{"compound": "tetragonal potassium copper sulfide KCu4S3", "space_group": "P4/mmm, no. 123", "system": "(001) facet", "method": "r²SCAN", "workfunction [eV]": 1.68}